{"compound": "Cs2InBiI6", "space_group": "R3", "method": "GGA-PBEsol", "remark": "without LO-TO splitting", "highest optical phonon frequency at Γ [1/cm]": 111}